Within PBEsol+DMFT, C$_4$H$_{12}$Br$_4$CuN$_2$ (No. 15) is found to have a largest lasting magnetic moment of any d shell in the paramagnetic regime of 0.088 μ_B, a largest instantaneous d-shell magnetic moment of 0.341 μ_B and a quasiparticle mass enhancement of 1.034.
HfTiCl6 (Fm-3m) was studied in PBEsol+DMFT, where its largest lasting magnetic moment of any d shell in the paramagnetic regime equals 1.922 μ_B and its largest instantaneous d-shell magnetic moment equals 2.076 μ_B.
Cr3Mg4Al4 (Cm) (on the lattice of Cr3Al4In4) was studied in PBEsol+DMFT, where its largest lasting magnetic moment of any d shell in the paramagnetic regime equals 3.883 μ_B and its largest instantaneous d-shell magnetic moment equals 4.031 μ_B.
Within PBEsol+DMFT, Ge2TiTe4 (C2/m) is found to have a largest lasting magnetic moment of any d shell in the paramagnetic regime of 0.191 μ_B, a largest instantaneous d-shell magnetic moment of 1.550 μ_B and a quasiparticle mass enhancement of 1.193.
Within PBEsol+DMFT, TaWCoAl$_6$ (No. 3) is found to have a largest lasting magnetic moment of any d shell in the paramagnetic regime of 0.117 μ_B, a largest instantaneous d-shell magnetic moment of 1.386 μ_B and a quasiparticle mass enhancement of 1.073.
Within PBEsol+DMFT, IrNi$_5$ (No. 12) (uniaxial [001] strain of -0.8%) is found to have a largest lasting magnetic moment of any d shell in the paramagnetic regime of 0.255 μ_B, a largest instantaneous d-shell magnetic moment of 1.056 μ_B and a quasiparticle mass enhancement of 1.669.
Ta$_3$Cr$_3$C$_2$N$_4$ (No. 156) was studied in PBEsol+DMFT, where its largest lasting magnetic moment of any d shell in the paramagnetic regime equals 2.782 μ_B and its largest instantaneous d-shell magnetic moment equals 3.032 μ_B.
RhCo3Ni2Ga6 (I4/mmm) (+3% biaxial strain in the (110) plane) was studied in PBEsol+DMFT, where its largest lasting magnetic moment of any d shell in the paramagnetic regime equals 0.366 μ_B, its largest instantaneous d-shell magnetic moment equals 1.424 μ_B and its quasiparticle mass enhancement equals 1.528.